Computed values

bare Ru(10-10) slab, reaction C5H14NSi* → CH2* + C4H12NSi* at a full inhibitor layer of (dimethylamino)trimethylsilane (bound by SiMe3(NMe2) → SiC5H14N* + ½ H2; 2.2 per nm²), lateral cell area: 0.92 nm² by RPBE//r²SCAN+rVV10 (remark: r2SCAN+rVV10 missed its lab check on layers' densities and losses; its electronic state is in doubt; r2SCAN+rVV10's magnetism here may be an artefact; the products may lie far above their lowest places) → ΔE_r (products adsorbed on the surface) -0.17 eV
amorphous SiO2 with 4.1 OH per nm², reaction O-H* + MoO2Cl2 → O-MoO2Cl* + HCl at a full inhibitor layer of (dimethylamino)dimethyl(octyl)silane (bound by SiMe2(nOct)(NMe2) + H* → SiC10H23* + C2H7N; 2.8 per nm²), less one molecule per cell,, 1.45 nm² cell, gas at 10 Pa by transition-state theory on ωB97M-V//r²SCAN+rVV10 (remark: not checked against measurements; one patch of a glass that a learned potential made; the reference layer relaxed to a lower form; the slab has a lower form; with estimated vibrations) → log10 of the site-normalized net reaction rate in s⁻¹ at 250 °C, with competing channels neglected -4.5, log10 of the site-normalized net reaction rate in s⁻¹ at 400 °C, with competing channels neglected -3.8, log10 of the site-normalized net reaction rate in s⁻¹ at 550 °C, with competing channels neglected -3.3
bare TiN(100) slab, reaction Mo(CO)6 → Mo(CO)5* + CO* at a full inhibitor layer of butyltrihydroxysilane (bound by Si(nBu)(OH)3 → SiC4H11O3* + ½ H2; 5.6 per nm²), A = 1.78 nm², P = 10 Pa by transition-state theory on r²SCAN+rVV10 (remark: not checked against measurements; a structure isn't fully relaxed; a surface atom is drawn up, over an unknown barrier; from a constrained structure, not a true saddle; its electronic state is in doubt; with estimated vibrations) → log10 of the frequency factor for reaction of the adsorbed molecule in s⁻¹ at 250 °C 10.6, log10 of the first-order rate constant for reaction of the adsorbed species, in s⁻¹, at 250 °C -81.9
a-HfO2 with an OH site density of 6.7 sites/nm², reaction O-[C6H15Si]* + Hf(NMe2)4 → O-Hf(NMe2)3* + [C6H15Si]NMe2 (Hf(NMe2)4 = tetrakis(dimethylamido)hafnium) at a full inhibitor layer of butyl(dimethylamino)dimethylsilane (bound by SiMe2(nBu)(NMe2) + H* → SiC6H15* + C2H7N; 2.5 per nm²), A = 1.19 nm², P = 10 Pa by transition-state theory on optB88-vdW//r²SCAN+rVV10 (remark: not checked against measurements; from a constrained structure, not a true saddle; one patch of a glass that a learned potential made; the final products' energy is unknown; with estimated vibrations) → log10 of the site-normalized net reaction rate in s⁻¹ at 150 °C, with competing channels neglected -49.2, log10 of the site-normalized net reaction rate in s⁻¹ at 250 °C, with competing channels neglected -41.3, log10 of the site-normalized net reaction rate in s⁻¹ at 350 °C, with competing channels neglected -35.9
bare Pnma-NiSi(010) (b < a, c), reaction Hf(NMe2)4 → C8H23HfN4* + H* (by C-H scission; Hf(NMe2)4 = tetrakis(dimethylamido)hafnium) at a full inhibitor layer of butanethiol (bound by BuSH → C4H9S* + H*; 4.4 per nm²), less one molecule per cell,, A = 1.13 nm², P = 10 Pa by transition-state theory on optB88-vdW//r²SCAN+rVV10 (remark: not checked against measurements; a product has no bond to the surface, and might desorb; assumes that the H is carried off; crowded by its periodic images; the inhibitors move aside, over an unknown barrier; the reference layer relaxed to a lower form; the slab has a lower form; with estimated vibrations) → log10 of the site-normalized net reaction rate in s⁻¹ at 150 °C, with competing channels neglected -20.2, log10 of the site-normalized net reaction rate in s⁻¹ at 250 °C, with competing channels neglected -17.9, log10 of the site-normalized net reaction rate in s⁻¹ at 350 °C, with competing channels neglected -16.3
bare Cu(111) slab, reaction Ru(EtCp)2 → C14H17Ru* + H* (by C-H scission; Ru(EtCp)2 = bis(ethylcyclopentadienyl)ruthenium) at a full inhibitor layer of (dimethylamino)dimethyl(octyl)silane (bound by SiMe2(nOct)(NMe2) → SiC12H28N* + ½ H2; 1.3 per nm²), lateral cell area: 1.48 nm² by optB88-vdW//r²SCAN+rVV10 (remark: not checked against measurements; an unconfirmed saddle; the inhibitors move aside, over an unknown barrier) → TS energy relative to separated reactants 0.96 eV, E_a from the adsorbed state 1.93 eV, transition-state energy difference between the inhibited and uninhibited surfaces (inhibited − uninhibited, each at its best site) 0.78 eV
a-Al2O3 with an OH site density of 7.2 sites/nm², reaction O-H* + ZnEt2 → O-ZnEt* + C2H6 (ZnEt2 = diethylzinc) at a full inhibitor layer of aniline (bound by aniline + OH* → C6H6N* + H2O; 4.5 per nm²), less one molecule per cell,, A = 1.11 nm², P = 10 Pa by transition-state theory on r²SCAN+rVV10 (remark: not checked against measurements; one patch of a glass that a learned potential made; the slab has a lower form; with estimated vibrations) → decadic logarithm of the reverse reaction rate constant, k in s⁻¹, at 250 °C -3.4, decadic logarithm of the reaction probability per incident molecule at 250 °C -8.4
Mo(110), with half a layer of O in threefold hollows (2×1), reaction Hf(NMe2)4 → C8H23HfN4* + H* (by C-H scission, on the surface's metal atoms; Hf(NMe2)4 = tetrakis(dimethylamido)hafnium) at a full inhibitor layer of butanethiol (bound by BuSH → C4H9S* + ½ H2; 5.0 per nm²), less one molecule per cell,, 1.82 nm² cell, gas at 10 Pa by transition-state theory on optB88-vdW//r²SCAN+rVV10 (remark: not checked against measurements; an unconfirmed saddle; the inhibitors move aside, over an unknown barrier; the reference layer relaxed to a lower form; with estimated vibrations) → Arrhenius activation energy for reaction from the adsorbed state (250 °C) 1.58 eV, log10 of the first-order rate constant for reaction of the adsorbed species, in s⁻¹, at 250 °C -7.4, decadic logarithm of the reaction probability per incident molecule at 250 °C -18.5